Simulation summary

Q: What does PBE give for CoCu₆Pt (No. 123)?
A: The largest spin moment on one atom is 1.529 μB.

Task: estimate the r2SCAN result for a neutral O vacancy (next to 1 Cd and 3 Zn) in MgCdZn4O6 (Pmm2) (24-atom cell, from the pure elements) (remark: doubtful: it includes the strain energy of another functional's geometry).
Answer: defect formation energy 3.6 eV